Calculated properties

With HSE06, we obtain for the As-Zn pair ($\mathrm{As_{Si}}$–$\mathrm{Zn_{Si}}$) in diamond cubic silicon (space group No. 227) (charge 0, spin 1/2, about Cs symmetry, nucleus: Si with 4 Si at 2.36 to 2.37 Å, 2.36 Å from the atom with the most spin, mean of 2 alike) (remark: the isotropic part lacks core polarization) an isotropic ²⁹Si hyperfine coupling a of -8.92 MHz and an axial ²⁹Si hyperfine coupling b (A∥ = a + 2b) of -5.33 MHz.